AgGa5Se8 (No. 1) by HSE => computed least direct gap 2.02 eV, computed band gap with spin-orbit coupling 1.94 eV
Ni2TiRe2TeO14 (No. 143) by r²SCAN+U+rVV10 => computed least direct gap 2.95 eV
Nd4Si2PO8Cl (No. 11) by r²SCAN (remark: 4f levels left out) => computed least direct gap 2.57 eV
Sr4Zn4Ge19 (No. 217) by HSE => computed least direct gap 0.40 eV, computed band gap with spin-orbit coupling 0.34 eV
Hf3GeO2(AsO4)4 (No. 8) by HSE => computed least direct gap 4.89 eV, computed band gap with spin-orbit coupling 4.88 eV
Cd2Al2O5 (No. 46) by HSE => computed least direct gap 2.53 eV, computed band gap with spin-orbit coupling 2.53 eV
Ca2C3 (No. 12) by HSE => computed least direct gap 1.99 eV
Ga4SiS8 (No. 216) by HSE => computed least direct gap 1.49 eV
SrMg4Te5 (No. 198) by HSE => computed least direct gap 3.09 eV
LiGaAlO2N (No. 36) by HSE => computed least direct gap 4.36 eV, computed band gap with spin-orbit coupling 4.36 eV, density 3.93 g/cm³, energy above competing phases 65 meV/atom
Ba6CaNi2W3O18 (No. 164) by HSE => computed least direct gap 4.19 eV
Mg10Ni3O16 (No. 12) by HSE => computed least direct gap 3.18 eV, density 3.95 g/cm³, energy above competing phases 47 meV/atom